amorphous InGaZnO4 of low density (5.53 g/cm³), O atom (bonded to 1 Ga and 2 Zn; 2.88 Å from the defect) at an O vacancy (charge 0; the missing O was bonded to 1 Ga and 2 Zn; nearest metals Zn at 1.7 Å, Ga at 1.9 Å, Zn at 2.5 Å, Zn at 3.3 Å and Ga at 3.8 Å) by r2SCAN (remark: such values missed their lab check; a learned potential made the glass; it may ionize in a larger cell) => oxygen-17 quadrupolar coupling C_Q 4.59 MHz, EFG asymmetry parameter η 0.55